{"compound": "Cs2OsCl6", "space_group": "I4/mmm, tetragonal", "system": "189Os Mössbauer spectrum", "method": "r2SCAN+rVV10", "isomer shift against a source of ¹⁸⁹Ir (Os) [mm/s]": 0.97}
{"compound": "CaAg4Al4", "space_group": "I4/m, tetragonal", "method": "r2SCAN", "plasma frequency [eV]": 3.67, "rms Fermi velocity [×10⁵ m/s]": 7.74, "resistivity times mean free path [×10⁻¹⁶ Ω m²]": 30.3, "lowest plasma frequency [eV]": 3.25, "highest plasma frequency [eV]": 4.38, "resistivity times mean free path along best axis [×10⁻¹⁶ Ω m²]": 22.7}
{"compound": "NiPt2In4", "space_group": "R-3m, rhombohedral", "method": "r2SCAN", "formation energy [eV/atom]": -0.4}
{"compound": "NiCuGa4", "space_group": "I4/mcm, tetragonal", "method": "r2SCAN", "mean Bader charge (Ni) [e]": -0.56, "mean Bader charge (Cu) [e]": -0.17, "mean Bader charge (Ga) [e]": 0.18}
{"compound": "Ba2RhAg", "space_group": "P21/m, monoclinic", "method": "r2SCAN", "mean Bader charge (Ba) [e]": 1.09, "mean Bader charge (Rh) [e]": -1.36, "mean Bader charge (Ag) [e]": -0.82}
{"compound": "BaCuNpS4", "space_group": "P21/m", "method": "HSE06", "calculated band gap [eV]": 0.0}
{"compound": "AgSn(SO4)2", "space_group": "R-3, rhombohedral", "method": "r2SCAN", "mean spins with what they induce (Sn) [μB]": 1}
{"compound": "ScNi2Ge2Si", "space_group": "I4/mmm, tetragonal", "method": "r2SCAN", "mean interband ε2 from 800 to 2500 nm": 30}